Simulation summary

Within r²SCAN+rVV10, C6H4BrNO3 (P2_1/c) is found to have a theoretical energy gap of 1.7 eV.

CsRbCdH4 (Cmcm) was studied in r²SCAN, where its theoretical energy gap equals 3.6 eV.

Within HSE06, Ba3FeO4 (R-3c) is found to have a theoretical energy gap of 3.3 eV.

MoP2O7 (C2/c) was studied in r²SCAN+U, where its theoretical energy gap equals 1.4 eV.

Rb2NaAlO3 (C2/m) was studied in HSE06, where its theoretical energy gap equals 4.3 eV.

Within r²SCAN+rVV10, Na3GdBr3Cl3 (R3) is found to have a theoretical energy gap of 3.5 eV.

Within HSE06, copper(II) oxide (C2/m) is found to have a theoretical energy gap of 1.7 eV.

K3Ce3MgSe8 (R-3m) was studied in HSE06, where its theoretical energy gap equals 1.4 eV.

BaSc2S3 (P-3m1) was studied in HSE06, where its theoretical energy gap equals 0.0 eV.

Within HSE06, MgAu5Al (P4/mmm) is found to have a theoretical energy gap of 0.0 eV.

Rb4AgPu3S8 (R-3m) was studied in HSE06, where its theoretical energy gap equals 0.0 eV.

Ti4VS8 (R-3m) was studied in HSE06, where its theoretical energy gap equals 0.0 eV.

Within HSE06, Rb3CePu2Se6 (C2/m) is found to have a theoretical energy gap of 2.0 eV.

Pd5TlAs (P4/mmm) was studied in HSE06, where its theoretical energy gap equals 0.0 eV.

trolleite (Al4(PO4)3(OH)3) was studied in HSE06, where its theoretical energy gap equals 7.8 eV.

Mg14AgAl (P4/mmm) was studied in r²SCAN, where its theoretical energy gap equals 0.0 eV.